DFT results

Calculations on Ni3PdGeSi3 (Pm) with LDA (remark: doubtful: it includes the strain energy of another functional's geometry) yield a mixing energy relative to Ni₄GeSi₃ and Pd₄GeSi₃ in the Pm structure of 20.27 meV/atom.